Simulation summary

[PBE+D3(BJ)] lanthanum gallium telluride (LaGaTe3) [#156]: elastic constant C13 = 23.56 GPa, elastic constant C33 = 45.14 GPa, elastic constant C44 = 14.61 GPa, VRH Poisson's ratio = 0.312